Relaxed structures from a DFT study of a Si vacancy near the interface of Al2O3 on Si(001)

They can include metastable forms and reference structures, such as a clean host or a free molecule. Learned potentials proposed many of the starting structures, and made any amorphous part.

A periodic cell (Al54H4O93Si103, charge -1, net moment 1 μB), relaxed in r2SCAN:
254
Lattice="10.8885 0 0 0 10.8885 0 0.0498 0.3116 31.9149" pbc="T T T"
O 1.521 4.247 0.057
O 4.08 7.075 0.139
Si 0.286 5.281 0.546
Si 6.044 10.422 0.516
Si 8.403 2.57 0.572
Si 5.151 5.901 0.564
Si 10.735 0.427 0.71
Si 2.621 3.182 0.73
Si 3.079 8.238 0.734
Si 7.781 8.756 0.682
Si 1.423 6.946 1.833
Si 6.915 1.325 1.873
Si 9.609 4.154 1.898
Si 6.855 6.954 1.877
Si 9.54 9.683 1.935
Si 1.465 1.553 1.98
Si 4.178 4.321 2.035
Si 4.344 9.673 2.013
Si 2.881 0.16 3.247
Si 5.619 2.836 3.228
Si 8.261 5.571 3.216
Si 0.075 8.271 3.224
Si 2.752 5.644 3.339
Si 8.254 0.14 3.395
Si 0.045 2.852 3.359
Si 5.579 8.264 3.388
Si 4.207 1.533 4.615
Si 9.616 6.897 4.649
Si 1.461 9.665 4.555
Si 9.608 1.51 4.744
Si 7.002 4.187 4.674
Si 1.415 4.25 4.685
Si 4.16 6.943 4.692
Si 6.921 9.628 4.731
Si 0.105 0.101 5.977
Si 5.54 0.165 6.008
Si 2.809 2.866 5.976
Si 5.548 5.54 5.977
Si 2.8 8.347 5.977
Si 8.284 8.264 6.042
Si 0.063 5.534 6.117
Si 8.41 2.908 6.21
Si 1.467 1.462 7.291
Si 4.142 4.241 7.338
Si 1.438 7.007 7.334
Si 4.165 9.671 7.347
Si 6.892 1.525 7.383
Si 6.924 6.866 7.364
Si 9.608 9.683 7.367
Si 9.953 4.096 7.815
Si 2.766 0.122 8.704
Si 8.239 0.155 8.739
Si 5.485 2.892 8.698
Si 2.765 5.615 8.676
Si 0.057 8.332 8.713
Si 5.516 8.266 8.701
Si 8.298 5.532 8.783
Si 1.113 4.272 9.687
Si 9.602 1.665 9.895
Si 4.072 1.548 10.012
Si 6.83 9.688 10.034
Si 6.833 4.234 10.093
Si 4.113 6.952 10.061
Si 9.529 7.045 10.084
Si 1.361 9.709 10.092
Si 2.529 2.893 11.176
Si 5.47 0.206 11.349
Si 10.895 5.62 11.312
Si 10.821 0.221 11.374
Si 8.166 2.814 11.396
Si 5.485 5.613 11.434
Si 2.725 8.309 11.406
Si 8.154 8.363 11.454
Si 4.016 4.171 12.574
Si 1.335 1.547 12.724
Si 9.495 4.294 12.659
Si 1.337 6.935 12.749
Si 4.144 9.703 12.655
Si 6.787 1.502 12.816
Si 6.858 6.971 12.846
Si 9.487 9.733 12.821
Si 10.801 2.96 14.02
Si 2.773 5.525 13.974
Si 2.796 11.024 14.006
Si 5.347 2.874 14.086
Si 10.829 8.291 14.132
Si 5.486 8.433 14.09
Si 8.233 5.567 14.201
Si 8.103 0.168 14.265
Si 4.106 6.973 15.235
Si 1.399 4.201 15.343
Si 1.395 9.691 15.332
Si 4.052 1.481 15.525
Si 9.46 1.681 15.501
Si 6.748 4.195 15.479
Si 9.556 6.944 15.664
Si 6.73 9.683 15.707
Si 0.419 0.619 16.396
Si 2.119 2.292 16.547
Si 5.644 5.906 16.622
Si 2.634 8.151 16.589
Si 0.484 5.816 16.742
Si 7.896 2.742 17.005
Si 7.933 8.094 17.019
Si 5.55 0.432 17.069
O 1.531 7.038 17.154
O 6.809 6.896 17.293
O 6.927 1.384 17.495
H 4.848 5.364 17.744
H 0.125 0.331 17.832
O 3.562 8.724 17.775
O 2.172 2.364 18.219
O 0.421 5.049 18.2
O 8.217 3.367 18.442
O 8.48 8.741 18.398
O 5.162 0.378 18.721
Al 1.061 3.629 19.227
Al 1.595 0.86 19.262
O 1.489 10.034 19.28
Al 6.999 0.892 19.381
Al 3.713 8.28 19.433
O 8.763 0.615 19.59
O 2.504 4.674 19.577
O 5.414 7.627 19.592
O 0.329 2.06 19.678
Al 1.154 6.052 19.728
O 5.433 4.693 19.823
O 7.914 5.625 19.852
Al 8.628 9.641 19.922
Al 6.253 6.171 20.008
O 2.238 7.478 19.994
Al 7.592 3.785 20.12
O 10.682 7.21 20.088
O 6.561 2.289 20.313
Al 0.847 8.783 20.346
O 6.886 10.174 20.313
Al 4.422 0.213 20.405
O 2.878 1.059 20.494
Al 9.814 1.607 20.615
Al 3.907 4.428 20.559
O 0.288 4.679 20.571
Al 9.11 6.643 20.692
O 4.264 9.405 20.695
O 10.156 9.631 20.799
Al 6.005 8.719 20.966
O 9.048 3.141 21.14
O 8.069 8.116 21.086
O 4.13 3.04 21.625
O 6.102 6.62 21.771
O 5.204 0.732 21.928
O 10.598 0.935 22.037
O 3.406 5.497 21.991
Al 2.816 1.9 22.053
Al 5.843 2.498 22.06
O 6.917 4.057 22.053
Al 10.428 4.446 22.13
O 1.371 9.21 22.107
O 9.078 5.699 22.224
O 1.526 3.106 22.378
Al 10.637 10.038 22.509
Al 4.65 6.466 22.741
O 6.206 9.139 22.736
O 7.361 1.667 22.898
Al 8.202 8.446 22.887
Al 6.658 10.931 22.907
Al 8.318 3.12 22.953
Al 2.174 4.641 22.966
O 0.719 5.602 23.052
Al 7.219 5.577 23.091
O 9.992 8.302 23.177
O 2.177 0.884 23.328
O 3.979 7.961 23.262
O 8.343 10.216 23.259
O 10.064 3.175 23.426
Al 2.424 8.77 23.404
Al 0.43 1.818 23.494
Al 10.902 6.988 23.945
O 5.295 2.728 23.974
O 5.484 5.572 23.98
O 7.65 7.15 23.958
O 10.754 10.816 24.239
O 7.953 4.349 24.303
Al 4.981 9.173 24.281
O 2.998 4.125 24.417
O 5.731 10.826 24.504
O 1.464 7.839 24.571
Al 4.755 4.206 24.706
O 3.199 9.751 24.728
Al 9.139 10.484 24.84
Al 2.14 0.446 25.086
Al 5.078 1.423 25.099
O 1.043 2.065 25.284
O 10.255 6.147 25.356
Al 8.875 5.049 25.594
O 3.446 1.573 25.705
Al 7.406 7.675 25.652
O 5.715 8.288 25.653
O 8.56 9.045 25.704
Al 2.321 3.165 25.853
O 8.564 0.612 26.187
Al 2.009 8.439 26.194
O 7.73 6.09 26.449
O 1.438 10.222 26.441
O 4.5 4.341 26.488
O 1.861 4.917 26.53
O 5.884 2.015 26.573
O 9.878 4.21 26.814
O 3.479 7.435 26.768
Al 0.294 5.734 26.91
Al 3.394 5.699 27.071
Al 7.367 1.372 27.188
O 0.807 7.514 27.175
Al 5.197 8.107 27.43
Al 8.238 9.749 27.369
O 2.741 2.896 27.748
Al 4.738 2.867 27.691
O 7.264 8.28 27.682
Al 0.424 10.85 27.765
Al 9.691 2.972 28.012
O 9.945 9.716 27.963
O 7.977 2.644 28.195
Al 7.631 6.579 28.18
O 7.065 10.883 28.221
O 5.669 6.539 28.278
O 10.631 1.509 28.353
O 4.702 9.425 28.393
O 9.453 6.878 28.541
Al 10.657 8.125 28.482
O 0.535 5.215 28.676
O 4.446 1.352 28.787
Al 1.922 4.186 28.915
O 3.33 5.275 28.856
O 1.821 10.932 28.942
Al 2.716 1.538 28.961
O 5.618 3.777 28.966
Al 5.473 10.75 29.142
O 7.981 5.216 29.305
Al 5.016 5.399 29.438
Al 7.298 3.632 29.555
Al 9.838 5.401 29.635
O 9.933 3.508 29.696
O 1.663 2.681 29.917
O 0.594 8.581 29.872
Al 10.865 2.061 30.212
Al 1.436 9.928 30.391
O 5.749 10.914 30.855
O 0.431 0.411 31.053
O 5.551 5.541 31.052
O 7.572 3.151 31.172
O 10.354 5.995 31.174
H 8.263 8.696 31.212
O 2.668 9.579 31.493
H 3.472 2.872 31.551
O 9.82 1.969 31.892

A periodic cell (Al54H4O93Si103, charge -1, net moment 1 μB), relaxed in r2SCAN:
254
Lattice="10.8885 0 0 0 10.8885 0 0.0498 0.3116 31.9149" pbc="T T T"
O 1.438 4.304 0.057
O 4.011 7.135 0.142
Si 5.981 10.473 0.527
Si 8.347 2.615 0.577
Si 0.216 5.347 0.554
Si 5.084 5.959 0.557
Si 10.679 0.478 0.712
Si 2.54 3.242 0.727
Si 7.718 8.811 0.674
Si 3.019 8.295 0.757
Si 6.834 1.386 1.887
Si 9.554 4.199 1.895
Si 1.352 7.028 1.867
Si 6.788 7.011 1.859
Si 9.472 9.75 1.921
Si 1.412 1.595 1.987
Si 4.082 4.388 2.015
Si 4.282 9.731 2.04
Si 5.458 2.88 3.211
Si 8.197 5.629 3.175
Si 0.023 8.418 3.248
Si 2.814 0.213 3.292
Si 2.683 5.701 3.349
Si 8.194 0.19 3.393
Si 10.88 2.897 3.361
Si 5.526 8.311 3.393
Si 6.841 4.258 4.553
Si 9.544 7.011 4.572
Si 9.564 1.542 4.742
Si 4.076 1.599 4.699
Si 1.377 4.277 4.692
Si 4.082 7.015 4.696
Si 6.856 9.686 4.733
Si 1.378 9.818 4.682
Si 5.491 5.608 5.946
Si 5.46 0.202 6.022
Si 8.167 2.925 5.997
Si 0.008 5.663 5.979
Si 8.241 8.328 6.026
Si 2.722 8.396 6.011
Si 2.66 2.907 6.133
Si 0.078 0.336 6.192
Si 4.162 4.259 7.318
Si 9.523 4.311 7.295
Si 6.827 6.971 7.335
Si 6.862 1.521 7.38
Si 1.411 6.978 7.357
Si 9.608 9.697 7.362
Si 4.049 9.765 7.376
Si 1.2 1.88 7.845
Si 8.244 0.137 8.727
Si 5.482 2.884 8.699
Si 2.807 5.587 8.678
Si 8.191 5.604 8.709
Si 0.064 8.331 8.714
Si 5.447 8.34 8.698
Si 2.683 0.232 8.782
Si 1.448 3.965 9.698
Si 9.762 1.502 9.869
Si 9.607 6.931 10.032
Si 6.893 9.626 10.031
Si 4.182 1.473 10.068
Si 6.891 4.188 10.061
Si 4.162 6.916 10.061
Si 1.411 9.649 10.123
Si 0.101 5.411 11.172
Si 2.756 2.82 11.326
Si 8.294 2.763 11.314
Si 5.573 0.121 11.373
Si 10.891 0.115 11.435
Si 5.565 5.569 11.425
Si 2.782 8.242 11.415
Si 8.245 8.269 11.424
Si 9.582 4.221 12.625
Si 4.173 4.134 12.658
Si 1.387 6.798 12.671
Si 4.205 9.642 12.664
Si 6.908 1.449 12.782
Si 1.415 1.478 12.757
Si 6.928 6.923 12.836
Si 9.544 9.636 12.836
Si 10.864 2.896 14.022
Si 2.838 5.467 13.978
Si 2.868 10.956 14.027
Si 5.489 2.812 14.109
Si 10.899 8.178 14.094
Si 5.547 8.374 14.095
Si 8.319 5.514 14.168
Si 8.178 10.992 14.262
Si 4.164 6.918 15.245
Si 1.455 4.146 15.34
Si 1.454 9.601 15.308
Si 4.125 1.435 15.523
Si 9.528 1.615 15.508
Si 6.865 4.148 15.483
Si 9.616 6.889 15.654
Si 6.783 9.644 15.706
Si 0.494 0.543 16.375
Si 2.18 2.24 16.54
Si 5.722 5.846 16.61
Si 2.684 8.089 16.592
Si 0.531 5.762 16.736
Si 7.972 2.694 17.019
Si 7.988 8.057 17.011
Si 5.6 0.396 17.073
O 1.587 6.971 17.166
O 6.865 6.859 17.285
O 6.973 1.353 17.501
H 4.947 5.274 17.729
H 0.197 0.267 17.814
O 3.588 8.695 17.778
O 2.196 2.324 18.212
O 0.431 5.005 18.195
O 8.525 8.706 18.394
O 8.277 3.324 18.458
O 5.191 0.361 18.721
Al 1.078 3.601 19.222
Al 1.617 0.83 19.259
O 1.52 10.003 19.29
Al 7.023 0.874 19.386
Al 3.729 8.259 19.437
O 8.786 0.593 19.592
O 2.519 4.648 19.568
O 5.434 7.608 19.585
O 0.35 2.032 19.67
Al 1.17 6.027 19.721
O 5.437 4.678 19.826
O 7.928 5.602 19.849
Al 8.651 9.619 19.915
Al 6.265 6.149 20.008
O 2.257 7.452 20.001
Al 7.627 3.763 20.121
O 10.699 7.185 20.084
O 6.585 2.276 20.312
O 6.91 10.15 20.304
Al 0.865 8.758 20.351
Al 4.44 11.083 20.401
O 2.894 1.039 20.497
Al 9.834 1.591 20.613
Al 3.915 4.411 20.561
O 0.308 4.656 20.571
Al 9.123 6.626 20.688
O 4.285 9.387 20.693
O 10.175 9.61 20.797
Al 6.027 8.7 20.961
O 9.07 3.124 21.147
O 8.082 8.097 21.083
O 4.14 3.023 21.625
O 6.11 6.609 21.77
O 5.225 0.719 21.919
O 10.615 0.92 22.035
O 3.412 5.483 21.991
Al 2.823 1.885 22.052
Al 5.855 2.488 22.057
O 6.932 4.045 22.052
Al 10.438 4.43 22.128
O 1.381 9.196 22.111
O 9.089 5.685 22.221
O 1.536 3.092 22.381
Al 10.647 10.025 22.509
Al 4.655 6.459 22.737
O 6.218 9.128 22.734
O 7.368 1.66 22.907
Al 8.209 8.437 22.883
Al 6.666 10.922 22.907
Al 8.328 3.111 22.961
Al 2.178 4.631 22.965
O 0.723 5.592 23.053
Al 7.225 5.568 23.088
O 9.999 8.295 23.176
O 2.187 0.871 23.332
O 3.984 7.955 23.261
O 8.35 10.209 23.254
O 10.073 3.163 23.43
Al 2.429 8.76 23.412
Al 0.435 1.805 23.497
Al 10.908 6.982 23.942
O 5.296 2.724 23.972
O 5.489 5.565 23.977
O 7.657 7.141 23.955
O 10.753 10.814 24.241
O 7.959 4.345 24.304
Al 4.983 9.168 24.277
O 2.996 4.127 24.423
O 5.728 10.823 24.499
O 1.465 7.834 24.576
Al 4.755 4.202 24.706
O 3.199 9.741 24.739
Al 9.137 10.481 24.838
Al 2.148 0.445 25.093
Al 5.079 1.421 25.099
O 1.046 2.061 25.285
O 10.251 6.158 25.356
Al 8.871 5.061 25.593
Al 7.403 7.677 25.644
O 5.714 8.286 25.647
O 3.448 1.575 25.707
O 8.558 9.043 25.702
Al 2.316 3.167 25.855
O 8.544 0.605 26.187
Al 2.008 8.451 26.195
O 7.721 6.098 26.447
O 1.437 10.234 26.447
O 4.494 4.347 26.486
O 1.85 4.925 26.541
O 5.876 2.02 26.575
O 9.873 4.226 26.813
O 3.474 7.445 26.764
Al 0.284 5.754 26.914
Al 3.391 5.71 27.064
Al 7.358 1.38 27.192
O 0.802 7.531 27.179
Al 5.192 8.121 27.424
Al 8.226 9.762 27.364
O 2.728 2.905 27.743
Al 4.727 2.875 27.69
O 7.249 8.296 27.68
Al 0.412 10.873 27.762
Al 9.675 2.995 28.011
O 9.935 9.735 27.955
O 7.962 2.664 28.186
Al 7.616 6.597 28.174
O 7.056 10.898 28.232
O 10.611 1.532 28.348
O 5.656 6.551 28.268
O 4.693 9.441 28.384
O 9.439 6.898 28.527
Al 10.645 8.145 28.48
O 0.516 5.239 28.682
O 4.428 1.368 28.786
O 3.316 5.29 28.846
Al 1.905 4.208 28.892
Al 2.698 1.559 28.968
O 5.601 3.794 28.966
O 1.795 10.959 28.952
Al 5.454 10.767 29.144
O 7.96 5.241 29.303
Al 4.998 5.418 29.432
Al 7.284 3.653 29.546
Al 9.815 5.431 29.634
O 9.903 3.537 29.694
O 1.637 2.711 29.908
O 0.566 8.608 29.878
Al 10.838 2.096 30.211
Al 1.387 9.967 30.403
O 5.694 10.945 30.862
O 0.377 0.455 31.054
O 5.498 5.596 31.051
O 7.527 3.184 31.169
O 10.291 6.054 31.175
H 8.188 8.76 31.198
O 2.606 9.644 31.525
H 3.404 2.937 31.554
O 9.769 2.019 31.898

A periodic cell (Al54H4O93Si103, charge -1, net moment 1 μB), relaxed in r2SCAN:
254
Lattice="10.8885 0 0 0 10.8885 0 0.0498 0.3116 31.9149" pbc="T T T"
O 1.441 4.239 0.044
O 4.024 7.087 0.121
Si 0.228 5.293 0.541
Si 5.994 10.428 0.508
Si 8.36 2.578 0.564
Si 5.098 5.916 0.55
Si 10.688 0.437 0.699
Si 2.552 3.187 0.715
Si 3.033 8.249 0.734
Si 7.726 8.762 0.657
Si 1.371 6.96 1.828
Si 6.855 1.337 1.857
Si 9.554 4.165 1.891
Si 6.796 6.971 1.859
Si 9.485 9.695 1.901
Si 1.42 1.547 1.977
Si 4.096 4.338 2.002
Si 4.301 9.679 2.017
Si 5.504 2.837 3.179
Si 8.197 5.591 3.186
Si 0.023 8.312 3.2
Si 2.832 0.155 3.258
Si 10.884 2.855 3.342
Si 2.696 5.655 3.333
Si 8.199 0.139 3.366
Si 5.534 8.271 3.392
Si 4.14 1.54 4.631
Si 6.852 4.213 4.571
Si 9.55 6.955 4.596
Si 1.404 9.678 4.58
Si 9.555 1.501 4.709
Si 1.37 4.245 4.67
Si 4.096 6.959 4.691
Si 6.875 9.646 4.728
Si 0.067 0.138 6.001
Si 5.488 0.162 6.016
Si 2.74 2.865 6.005
Si 8.195 2.897 6.015
Si 5.482 5.561 5.968
Si 10.891 5.595 6.01
Si 2.739 8.336 6.003
Si 8.241 8.297 6.044
Si 4.116 4.226 7.34
Si 1.358 1.526 7.404
Si 6.857 1.523 7.388
Si 9.579 4.203 7.408
Si 6.842 6.924 7.353
Si 1.387 6.96 7.359
Si 4.105 9.686 7.363
Si 9.599 9.694 7.386
Si 2.739 0.145 8.718
Si 8.221 0.157 8.739
Si 5.469 2.887 8.71
Si 2.758 5.579 8.7
Si 8.204 5.581 8.72
Si 0.051 8.327 8.728
Si 5.474 8.301 8.702
Si 10.812 2.765 8.839
Si 4.114 1.507 10.046
Si 1.369 4.197 10.013
Si 6.863 9.665 10.045
Si 6.871 4.198 10.076
Si 4.127 6.927 10.066
Si 9.562 6.974 10.06
Si 1.373 9.695 10.108
Si 8.26 2.759 11.316
Si 5.522 0.174 11.37
Si 10.862 0.201 11.404
Si 2.731 2.848 11.385
Si 0.043 5.595 11.369
Si 5.54 5.594 11.442
Si 2.753 8.291 11.424
Si 8.213 8.322 11.443
Si 4.161 4.164 12.691
Si 9.521 4.235 12.654
Si 4.18 9.681 12.673
Si 1.376 1.498 12.778
Si 6.873 1.494 12.79
Si 1.373 6.924 12.778
Si 6.907 6.954 12.849
Si 9.538 9.708 12.819
Si 10.837 2.932 14.039
Si 2.82 5.511 14.005
Si 2.842 10.986 14.05
Si 5.466 2.844 14.145
Si 5.527 8.41 14.101
Si 8.28 5.541 14.202
Si 10.868 8.277 14.154
Si 8.152 0.143 14.259
Si 4.146 6.962 15.261
Si 1.433 4.183 15.355
Si 1.431 9.664 15.363
Si 4.103 1.463 15.545
Si 9.498 1.651 15.517
Si 6.83 4.183 15.524
Si 9.592 6.927 15.672
Si 6.77 9.675 15.709
Si 0.466 0.603 16.408
Si 2.163 2.281 16.559
Si 5.688 5.89 16.639
Si 2.666 8.127 16.614
Si 0.513 5.797 16.751
Si 7.954 2.721 17.037
Si 7.968 8.085 17.025
Si 5.588 0.421 17.084
O 1.572 7.004 17.179
O 6.841 6.893 17.309
O 6.962 1.375 17.516
H 0.168 0.328 17.846
H 4.896 5.342 17.758
O 3.584 8.716 17.799
O 2.192 2.353 18.231
O 0.426 5.03 18.206
O 8.508 8.736 18.405
O 8.276 3.337 18.478
O 5.189 0.368 18.734
Al 1.071 3.619 19.234
Al 1.607 0.846 19.265
O 1.503 10.02 19.293
Al 7.017 0.883 19.397
Al 3.726 8.268 19.454
O 8.78 0.604 19.604
O 2.513 4.667 19.581
O 5.427 7.615 19.605
O 0.345 2.05 19.686
Al 1.165 6.043 19.733
O 5.438 4.684 19.833
O 7.925 5.611 19.86
Al 8.644 9.632 19.93
Al 6.263 6.157 20.018
O 2.25 7.467 20.013
Al 7.618 3.773 20.137
O 10.693 7.2 20.092
O 6.579 2.283 20.324
O 6.906 10.164 20.327
Al 4.434 0.204 20.412
Al 0.858 8.772 20.357
O 2.888 1.046 20.501
Al 9.829 1.6 20.624
Al 3.913 4.419 20.566
O 0.298 4.672 20.579
Al 9.122 6.631 20.698
O 4.28 9.397 20.707
O 10.168 9.619 20.809
Al 6.021 8.71 20.972
O 8.079 8.103 21.091
O 9.068 3.133 21.162
O 4.134 3.029 21.629
O 6.112 6.607 21.782
O 5.219 0.725 21.931
O 10.607 0.927 22.046
O 3.412 5.487 21.998
Al 2.815 1.893 22.055
Al 5.85 2.492 22.066
O 6.929 4.048 22.06
Al 10.436 4.432 22.136
O 1.378 9.204 22.117
O 9.087 5.69 22.232
O 1.527 3.101 22.382
Al 10.644 10.03 22.517
Al 4.656 6.459 22.746
O 6.214 9.129 22.744
O 7.367 1.661 22.913
Al 8.209 8.437 22.89
Al 6.666 10.923 22.909
Al 8.326 3.112 22.97
Al 2.177 4.635 22.968
O 0.722 5.595 23.06
Al 7.224 5.57 23.095
O 9.998 8.297 23.185
O 2.18 0.881 23.336
O 3.983 7.954 23.266
O 8.35 10.209 23.259
O 10.071 3.168 23.444
Al 2.429 8.76 23.412
Al 0.431 1.809 23.505
Al 10.905 6.981 23.948
O 5.294 2.724 23.974
O 5.488 5.566 23.988
O 7.656 7.142 23.962
O 10.754 10.812 24.248
O 7.954 4.343 24.31
Al 4.983 9.169 24.28
O 2.995 4.121 24.424
O 5.733 10.821 24.506
O 1.466 7.832 24.579
Al 4.753 4.2 24.709
O 3.202 9.747 24.732
Al 9.137 10.478 24.843
Al 2.145 0.44 25.092
Al 5.077 1.417 25.097
O 1.042 2.056 25.294
O 10.251 6.152 25.361
Al 8.871 5.054 25.596
Al 7.402 7.671 25.65
O 3.447 1.57 25.709
O 5.712 8.282 25.651
O 8.555 9.041 25.707
Al 2.316 3.161 25.855
O 8.556 0.605 26.19
Al 2.005 8.438 26.199
O 7.72 6.09 26.45
O 1.437 10.22 26.444
O 4.491 4.338 26.488
O 1.85 4.915 26.539
O 5.877 2.013 26.572
O 9.873 4.215 26.815
O 3.473 7.433 26.765
Al 0.284 5.74 26.916
Al 3.388 5.698 27.067
Al 7.358 1.369 27.186
O 0.803 7.518 27.183
Al 5.188 8.106 27.423
Al 8.227 9.749 27.369
O 2.729 2.894 27.744
Al 4.725 2.862 27.686
O 7.252 8.283 27.686
Al 0.412 10.856 27.757
Al 9.677 2.975 28.005
O 9.937 9.718 27.961
O 7.964 2.648 28.184
Al 7.616 6.583 28.177
O 7.053 10.885 28.223
O 10.615 1.513 28.345
O 5.655 6.538 28.271
O 4.685 9.426 28.379
O 9.441 6.879 28.529
Al 10.645 8.127 28.484
O 0.52 5.222 28.682
O 4.428 1.351 28.78
Al 1.907 4.19 28.899
O 3.316 5.276 28.851
O 1.8 10.935 28.943
Al 2.699 1.539 28.959
O 5.601 3.776 28.962
Al 5.453 10.75 29.132
O 7.962 5.222 29.301
Al 5.001 5.399 29.43
Al 7.283 3.635 29.542
Al 9.817 5.406 29.628
O 9.909 3.514 29.689
O 1.641 2.686 29.905
O 0.569 8.581 29.883
Al 10.843 2.071 30.204
Al 1.4 9.939 30.392
O 5.7 10.914 30.848
O 0.391 0.424 31.044
O 5.52 5.555 31.046
O 7.537 3.156 31.16
O 10.298 6.015 31.172
H 8.191 8.698 31.184
H 3.416 2.876 31.546
O 2.624 9.606 31.508
O 9.783 1.985 31.887
